First-principles data

r2SCAN predicts that Co2FeAl (P4/mmm) has a root-mean-square displacement of Co along one axis at 0 K of 0.037 Å, a root-mean-square displacement of Fe along one axis at 0 K of 0.037 Å and a root-mean-square displacement of Al along one axis at 0 K of 0.046 Å.
r2SCAN+rVV10 predicts that Ca3Te2Se (Immm) has a root-mean-square displacement of Ca along one axis at 0 K of 0.054 Å, a root-mean-square displacement of Te along one axis at 0 K of 0.039 Å and a root-mean-square displacement of Se along one axis at 0 K of 0.045 Å.
r2SCAN+rVV10 predicts that Ca2In2S5 (P-3m1) has a root-mean-square displacement of Ca along one axis at 0 K of 0.052 Å, a root-mean-square displacement of In along one axis at 0 K of 0.042 Å and a root-mean-square displacement of S along one axis at 0 K of 0.054 Å.
r2SCAN gives breathing pyrochlore CuGaCr4S8 a root-mean-square displacement of Cu along one axis at 0 K of 0.048 Å, a root-mean-square displacement of Ga along one axis at 0 K of 0.040 Å, a root-mean-square displacement of Cr along one axis at 0 K of 0.041 Å and a root-mean-square displacement of S along one axis at 0 K of 0.047 Å.